Computed values

crystal	space group	system	theory	result
Bi<sub>3</sub>SbSeTe<sub>5</sub>	Pm	-1.6% [100] uniaxial strain	GFN1-xTB (tight binding)	energy relative to the unstrained cell 0.925 meV/atom; uniaxial stress, positive in tension -0.619 GPa
MnCo4Ni3	P-4m2	+0.8% biaxial strain in the (100) plane	PET-OMat-S (machine-learned potential)	energy relative to the unstrained cell 0.819 meV/atom; mean in-plane stress, positive in tension 1.424 GPa